{"compound": "unsupported 5-cation-layer ZrO2 (101) slab cleaved from the tetragonal P42/nmc phase", "system": "indexed to lattice parameters 3.6, 3.6 and 5.2 Å, clean slab with relaxed in-plane lattice vectors, areas of the bulk-truncated slab", "method": "one-shot HSE06 on r2SCAN+rVV10 orbitals and geometries", "remark": "not checked against measurements", "surface energy γ (mean of both faces) [J m-2]": 1.00, "relative energy ΔE referenced to monoclinic P21/c bulk [meV per cation]": 380.9, "energy of the parent bulk crystal relative to the bulk monoclinic (P21/c) phase [meV per cation]": 96.6}
{"compound": "freestanding (001)-oriented antipolar Pbca HfO2 thin film with a thickness of 8 cation layers", "system": "bare slab, Miller indices for a 10.0 × 5.2 × 5.0 Å cell", "method": "one-shot HSE06 on r2SCAN+rVV10 orbitals and geometries", "remark": "not checked against measurements", "surface energy γ (mean of both faces) [J m-2]": 1.75, "relative energy ΔE referenced to monoclinic P21/c bulk [meV per cation]": 412.6, "energy of the parent bulk crystal relative to the bulk monoclinic (P21/c) phase [meV per cation]": 56.9}
{"compound": "a free-standing (110) film of 8 cation layers cut from polar orthorhombic (Pca21) Hf0.5Zr0.5O2", "system": "polar axis c, Hf and Zr in alternate planes, with 4 H2O taken up on each face per 37 Å² cell", "method": "PBEsol on r2SCAN+rVV10 geometries", "remark": "the same calculation in r2SCAN+rVV10 missed its lab check", "surface energy γ (mean of both faces, relative to the crystal and free H2O at 0 K) [J m-2]": -0.73, "mean H2O uptake energy per molecule, relative to the adsorbate-free film (negative if downhill) [eV]": -1.334}